When a thin (110)-oriented layer of Pd2AuBi (about 9 Å thick, with Pt for the outermost Au) is calculated with HSE06, the calculated energy band gap is 0.00 eV.
When Li2MgTiO4 (100) (space group No. 119) (10.1 Å film) is calculated with r2SCAN+D3(BJ)-ATM, the calculated energy band gap is 2.33 eV.
We ran HISS on a 2D slab of NbPo2H (space group No. 160) (2 layers) and found that its calculated energy band gap is 1.44 eV.
When LiVOsPb (space group No. 216) is calculated with LDA (VWN) (remark: doubtful: the gap is so narrow that the bands may be crossed or inverted), the calculated energy band gap is 0.12 eV.